Calculated properties

HSE06 gives Al on Hf's site in a stack of monoclinic HfO2(010) between W(110) electrodes (3.0 Å from the electrode's outer plane at interface 1, at a site bonded to 5 O, 9.4×10¹³ per cm²) (remark: one site in one model; a hybrid's energy for a metal is a doubtful reference; not checked against measurements) a formation energy at the electrode's Fermi level (against fcc Al and hcp Hf) of 0.69 eV. PBEsol on r2SCAN geometries gives Al impurity in iridium (Ir) in No. 225 (remark: the same calculation in r2SCAN missed its lab check on differences between solutes) an equilibrium activation energy of diffusion by vacancies, from its most stable site of 4.44 eV.